## YMoC2 (Pnma)
DFT (PBEsol) results
shear modulus G: 114 GPa
E: 290 GPa

## tetragonal AgGaGeTe<sub>4</sub> (#82)
r2SCAN+rVV10 results
shear modulus G: 18 GPa
E: 47 GPa

## trigonal BaMg<sub>2</sub>Sb<sub>2</sub> (#164)
r2SCAN+rVV10 results
shear modulus G: 28 GPa
E: 68 GPa

## Hf2Co (I4/mcm)
r2SCAN meta-GGA results
shear modulus G: 41 GPa
E: 111 GPa

## tetragonal CoMn<sub>2</sub>O<sub>4</sub> (cobalt manganite) (#141)
r2SCAN+U results
shear modulus G: 60 GPa
E: 159 GPa

## Cu3Au-type ZrIr<sub>3</sub>
r2SCAN meta-GGA results
shear modulus G: 165 GPa
E: 416 GPa

## rhombohedral HfTi<sub>2</sub>MnCo<sub>8</sub> (#160)
r2SCAN meta-GGA results
shear modulus G: 70 GPa
E: 185 GPa

## cubic YAl (#221)
r2SCAN meta-GGA results
shear modulus G: 38.2 GPa
E: 96 GPa

## monoclinic Zn<sub>2</sub>V<sub>4</sub>O<sub>9</sub> (#15)
r2SCAN+U results
shear modulus G: 50 GPa
E: 130 GPa

## trigonal Ba<sub>2</sub>H<sub>3</sub>I (#164)
r2SCAN+rVV10 results
shear modulus G: 18 GPa
E: 46 GPa

## triclinic Ni<sub>2</sub>Pd<sub>13</sub> (#2)
r2SCAN meta-GGA results
shear modulus G: 58 GPa
E: 156 GPa

## rhombohedral ordered ZnSe<sub>0.25</sub>S<sub>0.75</sub> (#160)
r2SCAN meta-GGA results
shear modulus G: 34 GPa
E: 89 GPa

## InAlSb2 (I-42d)
r2SCAN+rVV10 results
shear modulus G: 27 GPa
E: 69 GPa

## tetragonal CuZn<sub>2</sub>AlTe<sub>4</sub> (#121)
r2SCAN meta-GGA results
shear modulus G: 26 GPa
E: 67 GPa

## rock-salt InP (Fm-3m)
r2SCAN meta-GGA results
shear modulus G: 42.2 GPa
E: 109 GPa
experimental value: InP (F-43m): shear modulus = 34 GPa; InP (zincblende, F-43m): Young's modulus = 93.8 GPa (isotropic polycrystal average)

## monoclinic PbTi<sub>3</sub>O<sub>7</sub> (#11)
r2SCAN+rVV10 results
shear modulus G: 75 GPa
E: 194 GPa

## Hg3BeS4 (I-42m)
r2SCAN meta-GGA results
shear modulus G: 22 GPa
E: 60 GPa

## Na3BS3 (C2/c)
r2SCAN+rVV10 results
shear modulus G: 17 GPa
E: 42 GPa

## Li4InF7 (F-43m)
r2SCAN meta-GGA results
shear modulus G: 16 GPa
E: 45 GPa

## hexagonal Cs<sub>3</sub>NbCl<sub>8</sub> (#186)
r2SCAN+rVV10 results
shear modulus G: 6 GPa
E: 15 GPa

## B2 TiFe
r2SCAN meta-GGA results
shear modulus G: 117 GPa
E: 295 GPa

## orthorhombic CaLa<sub>2</sub>Ag<sub>4</sub>Zn<sub>2</sub>Al<sub>5</sub> (#71)
r2SCAN meta-GGA results
shear modulus G: 42 GPa
E: 106 GPa

## antiperovskite Cr<sub>3</sub>GaN
DFT (PBEsol) results
shear modulus G: 127 GPa
E: 328 GPa

## orthorhombic CsLu<sub>2</sub>Cu<sub>3</sub>Se<sub>5</sub> (#63)
r2SCAN+rVV10 results
shear modulus G: 34 GPa
E: 84 GPa